Simulation summary

Within HSE06, K2Pb2S3 [C2/m, #12] is found to have a K-site bond length averaged over the 4 nearest neighbours of 3.098 Å.
K2CdSnS3Se [Cm, #8] was studied in HSE06, where its K-site bond length averaged over the 4 nearest neighbours equals 3.218 Å.
K2CrOCl5 [Cm, #8] was studied in HSE06, where its K-site bond length averaged over the 4 nearest neighbours equals 3.146 Å.
Within PBEsol, K2HgSnSSe3 [Cm, #8] is found to have a K-site bond length averaged over the 4 nearest neighbours of 3.240 Å.